Computed values

Compound, Space group, Case, Theory, Result
cubic Y2O3, -, "zirconium incorporated on the yttrium sublattice adjacent to germanium incorporated on the yttrium sublattice (Zr_{Y}–Ge_{Y}), q = -2, sites: Y (6 O at 2.25–2.33 Å) and Y (6 O at 2.28 Å)", DFT-r2SCAN, Bader charge of Y (one atom 4.8 Å from the defect's centre) 2.14 e; Bader charge of Y (one atom 5.4 Å from the defect's centre) 2.19 e
ordered Hf0.5Zr0.5O2, Pc, "yttrium incorporated on the zirconium sublattice adjacent to aluminum incorporated on the hafnium sublattice (Y_{Zr}–Al_{Hf}), polar orthorhombic phase, Hf and Zr in alternate (001) planes, charge -2, atom: Y with 8 O at 2.13 to 3.04 Å, part of the defect", DFT-r2SCAN, Bader charge of Y (ground state) 2.24 e